{"formula": "t-Hf₀.₅Zr₀.₅O₂ (space group P42/nmc) with 6.25% Si on cation sites and 3.12% uncompensated V_O per O site", "case": "stress-free, Hf₁₅Zr₁₅Si₂O₆₂ SQS supercell, one configuration", "xc": "r2SCAN+rVV10", "remark": "not checked against measurements; the tetragonal cell is distorted, and is tetragonal only on average", "average ion-clamped dielectric constant ε∞": 5.15}
{"formula": "EI fragmentation NiCl₂(OH₂) + e⁻ → [H₂O]⁺ + NiCl₂ + 2e⁻ (gas phase)", "xc": "r2SCAN-D4//ωB97X-D3(BJ)", "remark": "not checked against measurements", "0 K thermochemical threshold energy [eV]": 13.09}
{"formula": "β-Ga₂O₃", "sg": "C2/m", "case": "Cu-for-Ga substitution, Ga site, CN = 6 (O), d_avg = 2.00 Å, M = 3 μB (q = +1), 2 μB (q = 0)", "xc": "HSE06", "remark": "from an extrapolated curve; such barriers missed their lab check, and real ones can be far lower", "classical electron-capture energy barrier from the crossing of the configuration-coordinate curves, initial charge +1 [eV]": 1.30, "Marcus barrier height for electron trapping at the defect with charge +1 [eV]": 1.96}
{"formula": "ScAl₃", "sg": "Pm3̄m", "case": "Sᵢ migration, H₂S/H₂ atmosphere at 1 bar per gas, treated as a dilute solid solution with no compound precipitation", "xc": "r2SCAN+rVV10 + harmonic transition-state theory on rescaled r2SCAN geometries and vibrations", "remark": "not checked against measurements", "base-10 logarithm of the permeability in atoms per meter per second at 100 °C": -20.7, "base-10 logarithm of the permeability in atoms per meter per second at 400 °C": -2.6, "base-10 logarithm of the permeability in atoms per meter per second at 800 °C": 5.9}
{"formula": "O vacancy near the interface of monoclinic HfO₂(001) on amorphous SiO₂", "case": "site in the amorphous SiO₂ film, 4.6 Å off interface 2, CN = 2 (Si)", "xc": "TASK", "remark": "one site in one model; not converged with the cell's size; the same calculation in HSE06 missed its lab check", "ε(+2/0) − E_VBM (monoclinic HfO₂) [eV]": 1.54}
{"formula": "Al–Ce co-doped polar o-phase HfO₂ (Pca2_1) with Al on 6.25% and Ce on 3.12% of cation sites, compensated by vacancies on 1.56% of O sites", "case": "zero external stress, single Hf₂₉Al₂CeO₆₃ SQS cell, concerted ferroelectric switching via tetragonal geometry", "xc": "r2SCAN", "remark": "the same calculation in r2SCAN+rVV10 missed its lab check; the tetragonal structure is distorted; real films switch at far lower fields", "forward intrinsic coercive field (maximum-slope estimate from the switching path) [MV/cm]": 13.0, "Ec,int from the path's maximum slope, backward direction [MV/cm]": 9.6}
{"formula": "short-circuited Pt/BaTiO₃/Pt heterostructure (tetragonal P4mm film, all layers (001)-oriented)", "case": "13 cation planes thick, ending in BaO, fcc Pt strained to fit the film, abrupt single-domain model, at the interface that the polarization points away from", "xc": "r2SCAN+rVV10", "remark": "not checked against measurements", "number of contacts per unit area between film O and electrode Pt atoms [per nm²]": 6.4, "shortest distance from a film oxygen atom to an electrode platinum atom [Å]": 2.09, "⟨d⟩ of O(film)–Pt(electrode) contacts [Å]": 2.09, "number of contacts per unit area between film Ba and electrode Pt atoms [per nm²]": 31.8, "shortest distance from a film barium atom to an electrode platinum atom [Å]": 2.89, "⟨d⟩ of Ba(film)–Pt(electrode) contacts [Å]": 3.56}
{"formula": "H-terminated Si(110) (one H per top-layer Si atom)", "case": "C atom (in C3H9Si; bonded to 3 H and Si; one of 3 alike) of the adsorbed product of the step Si-H* + SiMe3(NMe2) → Si-SiMe3* + HNMe2, at a coverage of 0.80/nm²", "xc": "r2SCAN ΔSCF on r2SCAN+rVV10 geometries", "remark": "not checked against measurements; the product may have lower forms", "C 1s core-level shift (CLS) from the C site with 3 H and one Si as nearest neighbors in an isolated DMATMS molecule [eV]": -1.00, "initial-state contribution to the C 1s core-level shift relative to C bonded to 3 H and Si in gas-phase SiMe3(NMe2) [eV]": 0.51, "ΔBE_FS(C 1s) (final-state term, vs C bonded to 3 H and Si in gas-phase Me3SiNMe2) [eV]": -1.51}
{"formula": "TiSi₂", "sg": "Fddd", "case": "(110) cleavage, structure type C54, axis convention c > a > b, cut across a 0.72 Å interlayer gap, each face ending in Si atoms", "xc": "r2SCAN", "remark": "r2SCAN probably overstates the clean faces' magnetism", "largest magnetic moment on any atom after rigid separation by 2.6 Å [μ_B]": 0.22, "largest magnetic moment on any atom after rigid separation by 3.6 Å [μ_B]": 0.26, "maximum local magnetic moment at large rigid separation [μ_B]": 0.28}
{"formula": "fluorite CaF₂", "case": "B-for-Ca substitution", "xc": "r2SCAN with HSE06 band edges", "remark": "the host's gap may be too narrow; this method missed its lab check", "(+/-) CTL above the VBM [eV]": 7.14, "(+/-) CTL below the CBM [eV]": 2.30, "(-/2-) CTL above the VBM [eV]": 8.31, "(-/2-) CTL below the CBM [eV]": 1.13}
{"formula": "GaInZnO₄", "sg": "R3m", "case": "P-for-In substitution, ordered structure, +2 charge state, defect concentration 1×10²⁰ cm⁻³, electron-phonon scattering neglected", "xc": "HSE06 (partly with r2SCAN force constants) + T-matrix and Boltzmann transport", "remark": "the same calculation in r2SCAN missed its lab check on dopants that give free carriers; the defect's scattering is probably a little low; the real, disordered material conducts heat much less well", "mean phonon scattering rate at 0.5 THz due solely to defect-induced IFC changes [ns⁻¹]": 0.028, "mean phonon scattering rate at 1 THz due solely to defect-induced IFC changes [ns⁻¹]": 0.46, "mean phonon scattering rate at 1.5 THz due solely to defect-induced IFC changes [ns⁻¹]": 2.6, "mean phonon scattering rate at 2 THz due solely to defect-induced IFC changes [ns⁻¹]": 14, "mean phonon scattering rate at 3 THz due solely to defect-induced IFC changes [ns⁻¹]": 94, "mean phonon scattering rate at 4 THz due solely to defect-induced IFC changes [ns⁻¹]": 95}
{"formula": "gas-phase reaction AsH2(hmds) → AsH2 + hmds", "case": "hmds: bis(trimethylsilyl)amido", "xc": "r2SCAN-D4//PBE0-D3(BJ)", "remark": "not checked against measurements", "bond strength as the dissociation enthalpy at T = 298 K [kJ/mol]": 259.6}
{"formula": "gaseous (diethylamino)trimethylsilane (SiMe3(NEt2))", "case": "C atom (bonded to 3 H and C; one of 2 alike), isolated molecular species", "xc": "HSE06 ΔSCF on r2SCAN+rVV10 geometries", "EB(C 1s) (E_vac = 0, calibrated to one experimental line) [eV]": 290.22, "C 1s XPS peak shift in binding energy, referenced to C with 4 bonded H neighbours in CH₄ vapour [eV]": -0.62}
{"formula": "freestanding (111)-oriented ZrO₂ thin film 5 cation layers thick, cut from the ferroelectric orthorhombic Pca2_1 phase", "case": "polar axis ∥ c, double-sided H₂O adsorption at 1 per 46 Å² per face", "xc": "one-shot HSE06 on r2SCAN+rVV10 orbitals and geometries", "remark": "not checked against measurements", "bulk energy of the parent phase with respect to monoclinic P21/c bulk [meV per cation]": 62.4}
{"formula": "amorphous oxide with a metal composition of In:Ga:Zn = 1:3:6", "case": "Zn atom (bonded to 4 O; to 5 O without the defect; 2.01 Å from the defect) at an O vacancy (charge +2; the missing O was bonded to 1 Ga and 3 Zn; nearest metals Zn at 2.0 Å, Zn at 2.5 Å, Zn at 2.7 Å, Ga at 2.8 Å and Ga at 3.1 Å)", "xc": "HSE06 on r2SCAN geometries", "remark": "such values missed their lab check; a learned potential made the glass; includes a lasting rearrangement of the glass", "C_Q (e²qQ/h) of ⁶⁷Zn [MHz]": -14.7}
{"formula": "amorphous oxide with a metal composition of In:Ga:Zn = 1:1:4", "case": "Ga atom (bonded to 4 O; 3.47 Å from the defect) at an O vacancy (charge 0; the missing O was bonded to 2 Ga and 1 Zn; nearest metals Ga at 1.4 Å, Ga at 1.6 Å, Zn at 1.7 Å, Ga at 3.1 Å and Ga at 3.5 Å)", "xc": "LAK on r2SCAN geometries", "remark": "such values missed their lab check; a learned potential made the glass", "⁷¹Ga quadrupole coupling constant (C_Q) [MHz]": 32.9}